| compound | symmetry | case | method | result |
|---|---|---|---|---|
| Pd2AgCu2In | #187 | - | WC | electronic density of states near the Fermi level (within about 0.2 eV) 0.360 states/eV per atom |
| W3CrO12 | #8 | at a pressure of 20 GPa | PET-OMat-S (machine-learned potential) | volume per atom 12.8 A^3/atom |
| EuZnSbF | #129 | sheared by +1.5% between the [001] and [100] axes | SevenNet-0 (machine-learned potential) | strain energy per atom 0.198 meV per atom; σ_shear 0.200 GPa |
| FeIr2Ga3 | #123 | - | r²SCAN | electronic density of states near the Fermi level (within about 0.2 eV) 0.250 states/eV per atom; isotropic shear modulus μ (Hill approximation) 105.9 GPa; E_Hill 275.9 GPa; elastic stiffness coefficient c11 377.0 GPa; elastic stiffness coefficient c12 157.2 GPa; elastic stiffness coefficient c13 164.4 GPa |